Computed values

When rhombohedral Fe-I boracite (Fe3B7O13I) is calculated with r2SCAN+U, the max. atomic moment is 3.40 μ_B, the spontaneous magnetization is 0.00 T and the lowest energy among non-FM spin configurations, referenced to FM is -13 meV per magnetic atom.

When ZnNiGa2S4 in I-4 is calculated with r2SCAN meta-GGA, the shear modulus is 39 GPa and the Young modulus is 102 GPa.

When Gd3SiSe2 in Immm is calculated with r2SCAN+rVV10, the max. atomic moment is 7.05 μ_B, the spontaneous magnetization is 0.00 T, the Fermi-level spin polarization magnitude is 0.0 % and the lowest energy among non-FM spin configurations, referenced to FM is -16 meV per magnetic atom.

When MgInAlF6 in F-43m is calculated with r2SCAN meta-GGA, the atomic volume is 13.0 Å³/atom.

We ran r2SCAN meta-GGA on cubic SrHfO3 in Pm-3m and found that its clamped-ion permittivity ε∞ computed with the r2SCAN functional is 4.06.

We ran r2SCAN+rVV10 on TlBi3O4I2 in Amm2 and found that its magnetic moment per atom is 0.00 μB per atom.

We ran r2SCAN meta-GGA on K2RhO2 in Immm (remark: the magnetic order is undecided) and found that its magnetic moment per atom is 0.20 μB per atom.

We ran HSE06 hybrid DFT on KLiSc2Se4 in R-3m and found that its theoretical band gap is 2.13 eV.

We ran r2SCAN meta-GGA on SrCu9Sn4 in I4/mcm and found that its volumetric mass density is 8.18 g/cc, its E_hull (compound itself excluded from the hull) is -13 meV atom⁻¹, its E_coh is 3.71 eV/atom and its electronic DOS g(EF) is 0.18 per eV per atom.

We ran r2SCAN+U on Fe3O5 in C2/c and found that its magnetic moment per atom is 0.50 μB per atom.

We ran r2SCAN meta-GGA on Li2MgW2O8 in P-1 and found that its volumetric mass density is 6.54 g/cc, its E_hull (compound itself excluded from the hull) is -4 meV atom⁻¹ and its E_coh is 5.88 eV/atom.

When BaCu2O4 in Cmmm is calculated with r2SCAN meta-GGA, the shear modulus is 29 GPa and the Young modulus is 76 GPa.

We ran r2SCAN+rVV10 on Th3SnSe7 in Pm and found that its ΔEf is -1.67 eV/atom.

We ran GGA-PBE on LaAuTe in Pnma and found that its theoretical band gap is 0.13 eV.

We ran r2SCAN meta-GGA on Rb2HgTe in Fm-3m and found that its atomic volume is 40.0 Å³/atom.

We ran r2SCAN meta-GGA on Mn2Rh3As in P-3m1 and found that its atomic volume is 14.0 Å³/atom.